Computed values

compound	symmetry	method	spin-orbit-induced spin splitting in the valence band [meV]	linear-in-k valence-band spin-splitting parameter [eV Å]	conduction band spin-splitting energy [meV]	conduction band spin splitting parameter αc [eV Å]
monoclinic SrZnBe2F8	C2/m	r2SCAN + spin-orbit coupling	0.00	0.00	0.00	0.00